Computed values

1. CaGeNi [P4/nmm], (100) slab, 8.3 Å thick: SCAN+rVV10 E_vac − EF 3.37 eV
2. YNi4Si [Cmmm]: r2SCAN electronic DOS in a window of about ±0.4 eV centered on the Fermi energy 0.601 states/eV per atom
3. BaLaMn₂S₅ [P4/mmm]: PBEsol+DMFT (remark: not the ground state) largest paramagnetic-state d-shell local moment at long times 4.019 Bohr magnetons, largest instantaneous d-shell magnetic moment 4.124 Bohr magnetons
4. MgAg2Cu [I4/mmm], (100) surface, 6.0 Å film: HSE06 electronic DOS in a window of about ±0.2 eV centered on the Fermi energy 0.286 states/eV per atom